DFT results

[HSE06] N4 U1 W1 in P4/mmm, (001) plane strained biaxially by +1.5%: density of electronic states g(E) within roughly 0.2 eV on either side of the Fermi level = 0.137 states/eV per atom, E(ε) − E(0) = 11.19 meV/atom, avg. in-plane stress (+ = tension) = 10.94 GPa
[WC] In2 K1 O2 Tl1 in Cm: density of electronic states g(E) within roughly 0.2 eV on either side of the Fermi level = 0.127 states/eV per atom
[HSE12s] Ni1 Rh1 Ta4 in I422, constrained to the Ta4RhSn lattice: density of electronic states g(E) within roughly 0.2 eV on either side of the Fermi level = 0.748 states/eV per atom
[HSE12s] In1 Pd2 Ta1 in P4/mmm: density of electronic states g(E) within roughly 0.2 eV on either side of the Fermi level = 0.515 states/eV per atom, Fermi-surface average of vF = 4.483 10⁵ m/s
[WC] PuPt2 in Fd-3m: density of electronic states g(E) within roughly 0.2 eV on either side of the Fermi level = 2.668 states/eV per atom, spin polarization near the Fermi level = 85.36 %, highest spin moment of any atom = 4.913 μB
[LDA] As1 Pd1 Rh1 in P4/nmm: density of electronic states g(E) within roughly 0.2 eV on either side of the Fermi level = 0.143 states/eV per atom
[rev-vdW-DF2] Pt1 Se3 Te1 V1 in Cm, +3% (100) biaxial strain, out-of-plane dimension fixed (remark: doubtful: the average over energy may be far from the value at the Fermi level itself, and can even change the other way): density of electronic states g(E) within roughly 0.2 eV on either side of the Fermi level = 0.436 states/eV per atom, spin polarization near the Fermi level = 48.21 %
[HSE06] Mg3 Sn1 Y4 in R-3m, uniaxial strain ε = -1.6% along [11-20]: density of electronic states g(E) within roughly 0.2 eV on either side of the Fermi level = 0.526 states/eV per atom
[HSE06] Sc1 V2 in P6/mmm, (0001) plane strained biaxially by +1%: density of electronic states g(E) within roughly 0.2 eV on either side of the Fermi level = 0.550 states/eV per atom, Fermi-surface average of vF = 4.315 10⁵ m/s, E(ε) − E(0) = 2.940 meV/atom, avg. in-plane stress (+ = tension) = 2.791 GPa
[r²SCAN] Mg3VNi4 in R-3m, -2.4% uniaxial strain along [11-20]: density of electronic states g(E) within roughly 0.2 eV on either side of the Fermi level = 0.759 states/eV per atom, E(ε) − E(0) = 3.403 meV/atom, uniaxial stress (tension positive) = -3.164 GPa
[rSCAN] 1T-zirconium ditelluride in P-3m1, uniaxial strain ε = +0.8% along [1-100]: density of electronic states g(E) within roughly 0.2 eV on either side of the Fermi level = 0.231 states/eV per atom, Fermi-surface average of vF = 3.863 10⁵ m/s
[LDA] Nb2Si3C5 in I-4m2, -3.6% biaxial strain in the (001) plane: density of electronic states g(E) within roughly 0.2 eV on either side of the Fermi level = 0.303 states/eV per atom
[WC] N3 Nb1 Ta1 V1 in P3m1, (0001) plane strained biaxially by +1%: density of electronic states g(E) within roughly 0.2 eV on either side of the Fermi level = 0.145 states/eV per atom, E(ε) − E(0) = 4.491 meV/atom, avg. in-plane stress (+ = tension) = 7.369 GPa
[r²SCAN+rVV10] Pd6SbTe2 in I4mm, +1% biaxial strain in the (001) plane: density of electronic states g(E) within roughly 0.2 eV on either side of the Fermi level = 0.471 states/eV per atom, E(ε) − E(0) = 0.655 meV/atom, avg. in-plane stress (+ = tension) = 0.913 GPa
[optB88-vdW] Ru3 Ta2 in C2/m: density of electronic states g(E) within roughly 0.2 eV on either side of the Fermi level = 0.968 states/eV per atom
[r²SCAN] As4 Ca1 Li2 Zr1 in P4mm, (110) plane strained biaxially by +0.75%: density of electronic states g(E) within roughly 0.2 eV on either side of the Fermi level = 0.315 states/eV per atom, E(ε) − E(0) = 0.652 meV/atom, avg. in-plane stress (+ = tension) = 0.887 GPa
[r²SCAN] Cr3 Mo5 in Cmmm: density of electronic states g(E) within roughly 0.2 eV on either side of the Fermi level = 0.577 states/eV per atom
[PBEsol] Al1 Cu6 Sn1 in P-6m2: density of electronic states g(E) within roughly 0.2 eV on either side of the Fermi level = 0.314 states/eV per atom
[LAK] Ag1 Br4 in C2/m (remark: doubtful): density of electronic states g(E) within roughly 0.2 eV on either side of the Fermi level = 0.470 states/eV per atom
[mTASK] Ag2 Ge2 Sm1 in I4/mmm, (001) plane strained biaxially by -1%: density of electronic states g(E) within roughly 0.2 eV on either side of the Fermi level = 1.250 states/eV per atom, spin polarization near the Fermi level = 80.87 %, highest spin moment of any atom = 5.463 μB
[HSE06] As3 Mo2 in C2/m, (001) plane strained biaxially by -1.6%: density of electronic states g(E) within roughly 0.2 eV on either side of the Fermi level = 0.250 states/eV per atom
[BEEF-vdW] Rh3 Ru5 in I-4m2: density of electronic states g(E) within roughly 0.2 eV on either side of the Fermi level = 1.111 states/eV per atom
[LDA] B1 In3 N2 P2 in P3m1, at a pressure of 6 GPa: density of electronic states g(E) within roughly 0.2 eV on either side of the Fermi level = 0.102 states/eV per atom
[r²SCAN] As2 O2 Se1 in I4/mmm: density of electronic states g(E) within roughly 0.2 eV on either side of the Fermi level = 0.041 states/eV per atom
[r²SCAN] Cu1 Hf1 In1 Ir1 in F-43m: density of electronic states g(E) within roughly 0.2 eV on either side of the Fermi level = 0.555 states/eV per atom, Fermi-surface average of vF = 4.757 10⁵ m/s, modulus of rigidity (Hill average) = 46.08 GPa, Young's modulus (Voigt–Reuss–Hill average) = 127.1 GPa, stiffness matrix element C11 = 201.9 GPa, stiffness matrix element C12 = 162.6 GPa
[LAK] MnPdN2 in I-42d, -3.6% uniaxial strain along [100]: density of electronic states g(E) within roughly 0.2 eV on either side of the Fermi level = 0.719 states/eV per atom
[HSE12s] TiP (titanium monophosphide) in Fm-3m: density of electronic states g(E) within roughly 0.2 eV on either side of the Fermi level = 0.480 states/eV per atom, Fermi-surface average of vF = 7.328 10⁵ m/s
[rMGGAC] Au3InSn3Bi in Pmmm: density of electronic states g(E) within roughly 0.2 eV on either side of the Fermi level = 0.404 states/eV per atom
[LDA] Cr3 V5 in P4/mmm: density of electronic states g(E) within roughly 0.2 eV on either side of the Fermi level = 1.167 states/eV per atom
[r²SCAN] Bi1 Sc5 Se4 in Immm, (001) plane strained biaxially by +0.5%: density of electronic states g(E) within roughly 0.2 eV on either side of the Fermi level = 0.563 states/eV per atom, E(ε) − E(0) = 0.508 meV/atom, avg. in-plane stress (+ = tension) = 0.719 GPa
[r²SCAN] D019 Ti3In, +1% (0001) biaxial strain, out-of-plane dimension fixed: density of electronic states g(E) within roughly 0.2 eV on either side of the Fermi level = 0.876 states/eV per atom, E(ε) − E(0) = 2.328 meV/atom, avg. in-plane stress (+ = tension) = 2.619 GPa
[r²SCAN+D3(BJ)] Ti2HfS4Se2 in Cm, at 4 GPa: density of electronic states g(E) within roughly 0.2 eV on either side of the Fermi level = 0.096 states/eV per atom